## strontium nitride bromide (space group R3m, #160)
PBEsol results
theoretical lowest direct bandgap: 2.022 eV

## BaOSeZn (space group Cmcm, #63)
PET-MAD-S 1.6+D3(BJ) (machine-learned potential) results
atomic volume: 20.4 Å³/atom

## Ni5Ta (space group Cmmm, #65), -2.25% (001) biaxial strain, out-of-plane dimension fixed
EAM (force field) results
strain energy E_s: 17.20 meV per atom
avg. in-plane stress (+ = tension): -11.12 GPa

## Al5Sr (space group F-43m, #216), in the SrMg5 lattice
PBEsol results
remark: doubtful
density of states within about 0.2 eV of the Fermi energy: 0.601 states/eV per atom

## Cs2NaLiTeSe (space group I212121)
PBEsol+D3(BJ) results
average electron effective mass: 0.62 m0

## Al2GaInN3Sb (space group Pm, #6), in the InGaAl2N3As lattice
PBEsol results
remark: without LO-TO splitting
highest Γ-point phonon frequency: 627 cm⁻¹

## AuFePd2 (space group P4/mmm, #123)
WC results
theoretical bandgap: 0.00 eV

## Sc3Zn2Ga (space group P-3m1), -0.8% biaxial strain in the (0001) plane
r2SCAN+rVV10 results
density of states within about 0.2 eV of the Fermi energy: 0.669 states/eV per atom